DFT results

V_Ge near the SiO2/Si0.25Ge0.75(001) interface (Si0.25Ge0.75 strain-relaxed), z = 3.3 Å into Si0.25Ge0.75, with z = 0 at interface 2, site surrounded by 3 Ge and 1 Si nearest neighbours by HSE06 hybrid DFT (remark: one site in one model; a nearby site is lower; a lower state of another sort isn't counted; this method missed its lab check) → trap energy ET − Ev in Si0.25Ge0.75 band-edge reference, vertical transition -1 → -2 0.85 eV, E(q = -2, geometry of q = -1) − E(q = -2, relaxed geometry) 0.21 eV, trap energy ET − Ev in Si0.25Ge0.75 band-edge reference, vertical transition -2 → -1 0.45 eV, E(q = -1, geometry of q = -2) − E(q = -1, relaxed geometry) 0.19 eV, configuration coordinate displacement ΔQ for the -1/-2 transition 3.1 amu^½ Å